First-principles data

r2SCAN+rVV10//rev-vdW-DF2 gives the reaction Al(acac)Cl2* → AlCl2* + acac* on Al/Cu-terminated η2-CuAl(001) (axes b < c < a) (acac: acetylacetonate) (remark: this method puts whole depositions too far uphill) a reaction energy with each species adsorbed separately of 0.96 eV.
rev-vdW-DF2 gives H₂* → 2 H* on hfac-precovered Rh(211) (2.2 hfac nm⁻²) (1.78 nm² cell, hfac: hexafluoroacetylacetonate) (remark: not checked against measurements; it may split as it lands; the layer rearranges into a lower form than its reference; the search may have missed a lower arrangement of the layer) a reaction energy with each species adsorbed separately of -0.57 eV.
optB88-vdW//rev-vdW-DF2 gives MoOI₃* → MoOI₂* + I* on the Mo/Si-terminated (110) surface of tetragonal MoSi₂ (remark: this method puts whole depositions too far uphill) a reaction energy with each species adsorbed separately of 0.03 eV.
RPBE//rev-vdW-DF2 gives the reaction Co(CH3CH(CH3)NCHCNCH(CH3)CH3)* → Co* + CH3CH(CH3)NCHCNCH(CH3)CH3* on Co/Si-terminated CoSi(100) precovered with 12.8 Si per nm² (periodic surface cell of 1.56 square nanometres) (remark: this method puts whole depositions too far uphill; the surface itself rearranges; the layer rearranges into a higher form than its reference, and a lower one may exist) a reaction energy with each species adsorbed separately of -0.35 eV.